Calculated properties

At the DFT (r2SCAN) level, Sr2CoRh3Si4 in P-4m2 shows a net magnetic moment of 0.0 μB per atom.
According to DFT (r2SCAN), SmFeN$_{2}$ in No. 123 (remark: 4f moments left out) has a net magnetic moment of 0.0 μB per atom.
At the DFT (r2SCAN) level, EuBrCl in No. 62 shows a net magnetic moment of 2.3 μB per atom.
At the HSEsol level, vacancy-ordered double perovskite Rb2PtBr6 in Fm-3m shows a net magnetic moment of 0.0 μB per atom.
At the r2SCAN+rVV10 level, CsFeZrTe$_{3}$ in No. 63 shows a net magnetic moment of 0.0 μB per atom.
According to DFT (PBE), U$_{2}$V in No. 191 has a net magnetic moment of 0.0 μB per atom.
At the r2SCAN+rVV10 level, HP-bismuth(III) oxide in No. 159 shows a net magnetic moment of 0.0 μB per atom.
According to DFT (PBE), B$_{2}$O$_{2}$S in No. 80 has a net magnetic moment of 0.0 μB per atom.
At the DFT (PBE) level, CaAgP in P-62m shows a net magnetic moment of 0.0 μB per atom.
At the DFT (r2SCAN) level, La2AlNbO6 in P-1 shows a net magnetic moment of 0.0 μB per atom.
At the DFT (PBE) level, GeIrTe in No. 14 shows a net magnetic moment of 0.0 μB per atom.
At the DFT (r2SCAN) level, ordered Cs$_{0.75}$Rb$_{0.25}$Pb in No. 31 shows a net magnetic moment of 0.0 μB per atom.
According to r2SCAN+U, CsVF$_{3}$ in No. 166 has a net magnetic moment of 0.0 μB per atom.
According to DFT (r2SCAN), yttrium trihydride (YH$_{3}$) in No. 221 has a net magnetic moment of 0.0 μB per atom.
At the hybrid DFT (HSE06) level, V$_{4}$HO$_{5}$ in No. 5 shows a net magnetic moment of 0.0 μB per atom.
At the hybrid DFT (HSE06) level, Nd$_{2}$Ta$_{2}$O$_{7}$Cl$_{2}$ in No. 12 (remark: 4f moments left out) shows a net magnetic moment of 0.0 μB per atom.
At the DFT (r2SCAN) level, CoSbAs in No. 9 shows a net magnetic moment of 0.0 μB per atom.
According to DFT (r2SCAN), K2Au2SnS4 in C222 has a net magnetic moment of 0.0 μB per atom.
According to r2SCAN+rVV10, ordered RbI$_{0.6}$Br$_{0.2}$Cl$_{0.2}$ in No. 160 has a net magnetic moment of 0.0 μB per atom.
According to r2SCAN+rVV10, SrHgTe2 in R3m has a net magnetic moment of 0.0 μB per atom.
At the DFT (r2SCAN) level, LaEu2NbO6 in P21/c shows a net magnetic moment of 0.0 μB per atom.
According to DFT (PBE), ThFe$_{2}$P$_{2}$ in No. 139 has a net magnetic moment of 0.0 μB per atom.
At the r2SCAN+U+rVV10 level, RbFeCl4 in P21/m (remark: the magnetic order is undecided) shows a net magnetic moment of 0.0 μB per atom.
According to DFT (PBE), Si7B in I-42m has a net magnetic moment of 0.0 μB per atom.
At the r2SCAN+D4 level, As$_{2}$Te$_{2}$Se in No. 8 shows a net magnetic moment of 0.0 μB per atom.
At the DFT (r2SCAN) level, BaScSb in No. 129 shows a net magnetic moment of 0.6 μB per atom.
At the DFT (PBE) level, half-Heusler LiMgSb in No. 216 shows a net magnetic moment of 0.0 μB per atom.
According to r2SCANh, chalcopyrite zinc tin phosphide in No. 122 has a net magnetic moment of 0.0 μB per atom.
According to DFT (PBE), MgHf$_{2}$Rh$_{5}$B$_{2}$ in No. 127 has a net magnetic moment of 0.0 μB per atom.
According to r2SCAN+rVV10, hexagonal Rb$_{3}$Bi has a net magnetic moment of 0.0 μB per atom.
According to DFT (r2SCAN), Fe$_{7}$Ni in No. 229 has a net magnetic moment of 2.5 μB per atom.
At the DFT (r2SCAN) level, ordered W$_{0.5}$Mo$_{0.5}$Re in No. 225 shows a net magnetic moment of 0.0 μB per atom.